β-Ga2O3 in C2/m, Li on Ga's site next to Ti on Ga's site, charge +2, spin 3/2, on the Ga site with 4 O at a mean 1.84 Å and the Ga site with 6 O at a mean 2.00 Å, about Cs symmetry, nucleus: Ga with 6 O at 1.93 to 2.06 Å, 4.4 Å from the atom with the most spin, mean of 2 alike / r2SCAN on HSE06 geometries (remark: the ground state is unsure) / net spin on the atom (in its Voronoi cell) -0.007 electrons
ZrSiO4 in I41/amd, P on Si's site next to P on Si's site, charge +1, spin 1/2, about Cs symmetry, nucleus: Si with 4 O at 1.61 to 1.63 Å, 3.65 Å from the atom with the most spin, mean of 2 alike / DD-PBE0 on HSE06 geometries (remark: this charge is never the stable one) / net spin on the atom (in its Voronoi cell) 0.005 electrons
argutite (germanium dioxide), substitutional nickel on the germanium site, charge -2, spin 1, about D2h symmetry, nucleus: Ni with 6 O at 1.99 to 2.01 Å, part of the defect and with the most spin / PBEsol on HSE06 geometries / net spin on the atom (in its Voronoi cell) 1.549 electrons
monoclinic HfO2 in P21/c, Nb on Hf's site next to interstitial F, charge -2, spin 1, about C1 symmetry, nucleus: F with 3 Hf at 2.19 to 2.40 Å and 5 O at 2.28 to 2.51 Å, part of the defect, 3.26 Å from the atom with the most spin / PBEsol on HSE06 geometries / net spin on the atom (in its Voronoi cell) 0.009 electrons
wurtzite aluminum nitride in P6_3mc, #186, substitutional palladium on the aluminum site, charge +2, spin 1/2, about Cs symmetry, nucleus: Pd with 4 N at 1.96 to 2.00 Å, part of the defect and with the most spin / DD-PBE0 on HSE06 geometries / net spin on the atom (in its Voronoi cell) 0.334 electrons
hexagonal La2O3 in P-3m1, Al on La's site next to a vacancy of O, charge -2, spin 1, on the O site with 4 La at a mean 2.39 Å, about C1 symmetry, nucleus: La with 7 O at 2.32 to 2.73 Å, 6.76 Å from the atom with the most spin / PBEsol on HSE06 geometries (remark: the ground state is unsure; probably depends on the cell's size) / net spin on the atom (in its Voronoi cell) 0.014 electrons
diamond (carbon), substitutional hafnium, charge +1, spin 1/2, about Cs symmetry, nucleus: Hf with 12 C at 1.89 to 2.66 Å, part of the defect, 1.89 Å from the atom with the most spin / HSE / net spin on the atom (in its Voronoi cell) 0.133 electrons / net s spin on the atom (in its PAW sphere) -0.001 electrons / net p spin on the atom (in its PAW sphere) 0.018 electrons / net d spin on the atom (in its PAW sphere) 0.170 electrons
diamond-cubic germanium, substitutional magnesium, at the measured lattice, charge -1, spin 1/2, about Cs symmetry, nucleus: Ge with 4 Ge at 2.45 Å, 3.88 Å from the atom with the most spin, mean of 2 alike / DD-PBE0 on HSE06 geometries (remark: not fully relaxed; probably depends on the cell's size; sensitive to the k-mesh) / net spin on the atom (in its Voronoi cell) 0.028 electrons
zinc-blende Si0.5Ge0.5, substitutional gold on the silicon site, an ordered alloy, charge 0, spin 1/2, about Cs symmetry, nucleus: Au with 4 Ge at 2.43 to 2.51 Å, part of the defect, 2.5 Å from the atom with the most spin / HSE (remark: not the lowest state that a search found; the ground state is unsure; sensitive to the k-mesh) / net spin on the atom (in its Voronoi cell) 0.165 electrons / net s spin on the atom (in its PAW sphere) -0.003 electrons / net p spin on the atom (in its PAW sphere) 0.067 electrons / net d spin on the atom (in its PAW sphere) 0.043 electrons
cubic yttrium oxide in Ia-3, #206, substitutional aluminum on the yttrium site, charge +2, spin 1, on the Y site with 6 O at a mean 2.28 Å, about C2 symmetry, nucleus: Y with 6 O at 2.24 to 2.37 Å, 4.96 Å from the atom with the most spin, mean of 2 alike / HSE / net spin on the atom (in its Voronoi cell) 0.002 electrons / net p spin on the atom (in its PAW sphere) 0.003 electrons / net d spin on the atom (in its PAW sphere) 0.001 electrons / net f spin on the atom (in its PAW sphere) 0.001 electrons
ordered Hf0.5Zr0.5O2 in Pc, #7, defect pair of substitutional tungsten on the hafnium site and substitutional aluminum on the zirconium site, polar orthorhombic phase, Hf and Zr in alternate (001) planes, charge -3, spin 1, about C1 symmetry, nucleus: O with 1 Al at 1.83 Å, 1 W at 2.09 Å and 1 Zr at 2.12 Å, 2.09 Å from the atom with the most spin / r2SCAN on HSE06 geometries / net spin on the atom (in its Voronoi cell) 0.107 electrons
α-alumina, defect pair of substitutional yttrium on the aluminum site and substitutional lanthanum on the aluminum site, charge -1, spin 1/2, about C1 symmetry, nucleus: La with 9 O at 2.18 to 3.06 Å, part of the defect, 3.37 Å from the atom with the most spin / DD-PBE0 on HSE06 geometries / net spin on the atom (in its Voronoi cell) 0.229 electrons
diamond cubic silicon in Fd-3m, #227, defect pair of substitutional tellurium and substitutional platinum, charge +1, spin 1/2, about Cs symmetry, nucleus: Si with 4 Si at 2.35 to 2.37 Å, 5.97 Å from the atom with the most spin, mean of 2 alike / r2SCAN on HSE06 geometries / net spin on the atom (in its Voronoi cell) 0.022 electrons
beta-silicon nitride in P6_3/m, #176, defect pair of substitutional titanium on the silicon site and substitutional phosphorus on the silicon site, charge -2, spin 1/2, about C1 symmetry, nucleus: Si with 4 N at 1.68 to 1.75 Å, 3.1 Å from the atom with the most spin, the lower in isotropic coupling's size of 2 such / PBEsol on HSE06 geometries / net spin on the atom (in its Voronoi cell) 0.021 electrons
3C-silicon carbide in F-43m, #216, substitutional tungsten on the silicon site, 3C polytype, charge +1, spin 1/2, about D2d symmetry, nucleus: W with 4 C at 1.99 Å, part of the defect and with the most spin / DD-PBE0 on HSE06 geometries / net spin on the atom (in its Voronoi cell) 0.686 electrons
magnesium oxide (MgO) in Fm-3m, #225, substitutional rhenium on the magnesium site, charge +3, spin 1, about D4h symmetry, nucleus: Re with 6 O at 1.95 to 2.02 Å, part of the defect and with the most spin / r2SCAN on HSE06 geometries / net spin on the atom (in its Voronoi cell) 1.426 electrons